Simulation summary

With r2SCAN meta-GGA, we obtain for Co2Sn3 (P63/mmc) a nearest neighbours (Co–Co) of 2.34 Å and a nearest neighbours (Co–Sn) of 2.64 Å.

Calculations on Ba5Ga2Al3Pb (No. 187) with r2SCAN meta-GGA yield a nearest neighbours (Ga–Al) of 2.69 Å, a nearest neighbours (Ba–Pb) of 3.46 Å and a nearest neighbours (Ba–Ga) of 3.47 Å.

Calculations on TiPd3Be2 (P4/mmm) with r2SCAN meta-GGA yield a nearest neighbours (Pd–Be) of 2.42 Å and a nearest neighbours (Ti–Ti) of 2.79 Å.

With r2SCAN+rVV10, we obtain for CsScGeBr6 (No. 149) a nearest neighbours (Sc–Br) of 2.65 Å, a nearest neighbours (Ge–Br) of 2.78 Å and a nearest neighbours (Cs–Br) of 3.56 Å.

Calculations on C2H3F2NO (No. 14) with r2SCAN+rVV10 yield a nearest neighbours (H–N) of 1.02 Å, a nearest neighbours (C–H) of 1.09 Å, a nearest neighbours (C–O) of 1.24 Å and a nearest neighbours (C–F) of 1.36 Å.

With r2SCAN meta-GGA, we obtain for Cs2NaPrF6 (Fm-3m) a nearest neighbours (Pr–F) of 2.30 Å, a nearest neighbours (Na–F) of 2.31 Å and a nearest neighbours (Cs–F) of 3.26 Å.

With r2SCAN+rVV10, we obtain for C2HAgN4O2 (No. 14) a nearest neighbours (C–H) of 1.08 Å, a nearest neighbours (O–N) of 1.23 Å, a nearest neighbours (C–N) of 1.33 Å and a nearest neighbours (Ag–N) of 2.23 Å.

Calculations on Ba3SrPd (Pm-3m) with r2SCAN meta-GGA yield a nearest neighbours (Ba–Pd) of 3.20 Å and a nearest neighbours (Ba–Sr) of 4.53 Å.

With r2SCAN meta-GGA, we obtain for CuSeO3 (No. 14) a nearest neighbours (Se–O) of 1.68 Å and a nearest neighbours (Cu–O) of 1.93 Å.

With r2SCAN+rVV10, we obtain for Rb3Tl2InI6 (No. 12) a nearest neighbours (In–I) of 3.50 Å, a nearest neighbours (Tl–I) of 3.51 Å and a nearest neighbours (Rb–I) of 3.62 Å.

With r2SCAN+U, we obtain for Fe2(TeO3)3 (Pnma) a nearest neighbours (Te–O) of 1.86 Å and a nearest neighbours (Fe–O) of 1.91 Å.

With r2SCAN+U, we obtain for FeInCrF6 (No. 5) a nearest neighbours (Cr–F) of 1.91 Å, a nearest neighbours (Fe–F) of 2.07 Å and a nearest neighbours (In–F) of 2.72 Å.

Calculations on La2PtZn5 (No. 63) with r2SCAN meta-GGA yield a nearest neighbours (Zn–Zn) of 2.49 Å, a nearest neighbours (Pt–Zn) of 2.57 Å and a nearest neighbours (La–Zn) of 3.10 Å.

Calculations on Rb2CuI2Cl2 (No. 64) with r2SCAN+U+rVV10 yield a nearest neighbours (Cu–Cl) of 2.25 Å, a nearest neighbours (Cu–I) of 2.74 Å and a nearest neighbours (Rb–Cl) of 3.37 Å.

Calculations on NaTlBaCl6 (No. 149) with r2SCAN+rVV10 yield a nearest neighbours (Tl–Cl) of 2.60 Å, a nearest neighbours (Na–Cl) of 2.74 Å and a nearest neighbours (Ba–Cl) of 3.07 Å.

With r2SCAN meta-GGA, we obtain for Ba2ZnGe2 (No. 12) a nearest neighbours (Zn–Ge) of 2.65 Å, a nearest neighbours (Ge–Ge) of 2.67 Å and a nearest neighbours (Ba–Ge) of 3.31 Å.

Calculations on RbIBr4 (No. 15) with r2SCAN+rVV10 yield a nearest neighbours (I–Br) of 2.68 Å and a nearest neighbours (Rb–Br) of 3.51 Å.

Calculations on Er2Te4SO14 (No. 2) with r2SCAN meta-GGA yield a nearest neighbours (S–O) of 1.47 Å, a nearest neighbours (Te–O) of 1.84 Å and a nearest neighbours (Er–O) of 2.13 Å.

With r2SCAN meta-GGA, we obtain for Ba3Al2Ge4 (No. 12) a nearest neighbours (Al–Ge) of 2.55 Å, a nearest neighbours (Ge–Ge) of 2.67 Å and a nearest neighbours (Ba–Ge) of 3.23 Å.

Calculations on Rh3Ga2S2 (No. 166) with r2SCAN meta-GGA yield a nearest neighbours (Rh–S) of 2.27 Å, a nearest neighbours (Ga–S) of 2.62 Å and a nearest neighbours (Rh–Ga) of 2.65 Å.

Calculations on Hf4Fe3Zn (No. 123) with r2SCAN meta-GGA yield a nearest neighbours (Hf–Fe) of 2.69 Å and a nearest neighbours (Hf–Zn) of 2.85 Å.

Calculations on ZrFeGa5 (No. 123) with r2SCAN meta-GGA yield a nearest neighbours (Fe–Ga) of 2.43 Å and a nearest neighbours (Zr–Ga) of 2.90 Å.

Calculations on K2Ce2HfS6 (No. 12) with r2SCAN+rVV10 yield a nearest neighbours (Hf–S) of 2.57 Å, a nearest neighbours (Ce–S) of 2.83 Å and a nearest neighbours (K–S) of 3.16 Å.

Calculations on V4AuC2S (P-6m2) with r2SCAN meta-GGA yield a nearest neighbours (V–C) of 2.00 Å, a nearest neighbours (V–S) of 2.40 Å and a nearest neighbours (V–Au) of 2.81 Å.